Computed values

PBEsol on rescaled r²SCAN geometries run on Al3Ti [I4/mmm], free-standing 2.97 nm thick (112) film, D022 structure, 13 atomic layers, 300 K, current along [1-10] (remark: not checked against measurements; functionals differ widely on its moments) finished: ballistic conductance per unit width for a Fermi level shift of -0.2 eV = 13.9 G₀/nm, ballistic conductance per unit width for a Fermi level shift of -0.1 eV = 12.6 G₀/nm, ballistic conductance per unit width for a Fermi level shift of +0.1 eV = 11.3 G₀/nm, ballistic conductance per unit width for a Fermi level shift of +0.2 eV = 11.4 G₀/nm
r2SCAN run on VSi2 [P6222], free-standing 1.9 nm thick (0001) film, 9 atomic layers, 300 K, current along [11-20] (remark: not checked against measurements; magnetic here, unlike the bulk, perhaps spuriously) finished: ballistic conductance per unit width for a Fermi level shift of -0.2 eV = 6.86 G₀/nm, ballistic conductance per unit width for a Fermi level shift of -0.1 eV = 7.02 G₀/nm, ballistic conductance per unit width for a Fermi level shift of +0.1 eV = 6.33 G₀/nm, ballistic conductance per unit width for a Fermi level shift of +0.2 eV = 7.94 G₀/nm
PBEsol + non-self-consistent spin-orbit coupling on rescaled r²SCAN geometries run on hafnium nitride [Fm3̄m], freestanding 2.93-nm-thick (100)-oriented thin film, 13-monolayer film, J ∥ [011], 300 K (remark: not checked against measurements) finished: G_ball/W = 38.0 G₀/nm, ballistic conductance per unit cross-sectional area = 1.01 ×10¹⁵ S/m², area-normalized ballistic conductance relative to bulk = 0.880, (σ/τ)/(σ/τ)_bulk at equal constant τ = 0.799
PBEsol + non-self-consistent spin-orbit coupling run on platinum [Fm3̄m], freestanding 1.13-nm-thick (111)-oriented thin film, 5 layers of atoms, upper face decorated with ordered hydrogen adatoms (7.5 nm⁻²), J ∥ [12̄1], T = 300 K (remark: not checked against measurements) finished: G_ball/W = 20.6 G₀/nm, ballistic conductance per unit cross-sectional area = 1.41 ×10¹⁵ S/m², area-normalized ballistic conductance relative to bulk = 0.796, (σ/τ)/(σ/τ)_bulk at equal constant τ = 0.634, fraction of the adsorbate-free film's ballistic conductance along the same lattice direction = 0.930
PBEsol on rescaled r²SCAN geometries run on Al₃Ir [P6₃/mmc], freestanding 1.49-nm-thick (112̄0)-oriented thin film, 7-monolayer film, J ∥ [0001], 300 K (remark: not checked against measurements) finished: ballistic conductance per unit width for a Fermi level shift of -0.2 eV = 4.34 G₀/nm, ballistic conductance per unit width for a Fermi level shift of -0.1 eV = 4.27 G₀/nm, ballistic conductance per unit width for a Fermi level shift of +0.1 eV = 4.43 G₀/nm, ballistic conductance per unit width for a Fermi level shift of +0.2 eV = 4.99 G₀/nm
PBEsol on rescaled r²SCAN geometries run on zirconium trialuminide [I4/mmm], freestanding 0.71-nm-thick (110)-oriented thin film, 5-atomic-layer D023 slab, both terminations Al, 300 K, in-plane current along [11̄0] (remark: not checked against measurements) finished: G_ball/W = 4.03 G₀/nm, ballistic conductance per unit cross-sectional area = 0.443 ×10¹⁵ S/m², area-normalized ballistic conductance relative to bulk = 1.02, (σ/τ)/(σ/τ)_bulk at equal constant τ = 0.517
r2SCAN run on hafnium disilicide [Cmcm], freestanding 0.47-nm-thick (110)-oriented thin film, 8 atomic planes, both surfaces truncated at the Si plane 0.38 Å above the next Si plane, current in the [001] direction at 300 K (remark: not checked against measurements) finished: ballistic conductance per unit width for a Fermi level shift of -0.2 eV = 3.71 G₀/nm, ballistic conductance per unit width for a Fermi level shift of -0.1 eV = 4.01 G₀/nm, ballistic conductance per unit width for a Fermi level shift of +0.1 eV = 4.74 G₀/nm, ballistic conductance per unit width for a Fermi level shift of +0.2 eV = 5.31 G₀/nm
r2SCAN run on purple plague [Fm3̄m], freestanding 2.9-nm-thick (100)-oriented thin film, 19 atomic layers, Al-terminated on both sides, T = 300 K, transport along [001] (remark: not checked against measurements) finished: G_ball/W = 28.1 G₀/nm, ballistic conductance per unit cross-sectional area = 0.750 ×10¹⁵ S/m², area-normalized ballistic conductance relative to bulk = 1.02, (σ/τ)/(σ/τ)_bulk at equal constant τ = 0.866